We ran TASK on PbSnS2 [Amm2] (-1% biaxial strain in the (001) plane) and found that its hole mass (harmonic mean over directions) is 0.230 m_e.
We ran GGA-PBEsol on VNi4S4 [I-42m] and found that its volume is 14.7 Å³ per atom.
When C4H16B5NO11 [P1] ((001) plane strained biaxially by +0.75%) is calculated with HSE06+D3 (remark: doubtful), the hole mass (harmonic mean over directions) is 8.113 m_e.
We ran EAM (force field) on Co6CuAg [Pmm2] (P = 10 GPa) and found that its volume is 11.4 Å³ per atom.
We ran LDA on an atomically thin sheet of CdSn5O6 (remark: doubtful) and found that its ionization potential is 5.08 eV.
We ran LDA on MoMnSe4 [C2/m] (constrained to the CrMnSe4 lattice) and found that its density of states within about 0.2 eV of the Fermi level is 0.731 states/eV per atom, its spin polarisation near the Fermi level is -15.47 % and its largest spin moment on one atom is 2.764 μB.
We ran r²SCAN on B2Al2NP3 [P3m1] (uniaxial [11-20] strain of +0.5%) and found that its mean transverse strain is -0.077 %.
When Zr3NiLiCuAl3 [P-62c] (at 12 GPa) is calculated with HSE, the density of states within about 0.4 eV of the Fermi level is 0.385 states/eV per atom.